| Crystal | Space group | Case | Theory | Result |
|---|---|---|---|---|
| Mn5FeC2 | Pmn21 | P = 2 GPa | r2SCAN | density of electronic states g(E) within roughly 0.4 eV on either side of the Fermi level 1.109 states/eV per atom |
| Hf4GaGeC2 | P-6m2 | - | PET-MAD-S 1.6 (machine-learned potential) | single-crystal elastic constant C44 117.0 GPa; Poisson's ratio (Hill) 0.221; longitudinal sound velocity v_l (polycrystalline) 4.969 km s⁻¹; aggregate shear-wave velocity V_S 2.974 km s⁻¹; θ_D from elastic constants 388.8 K |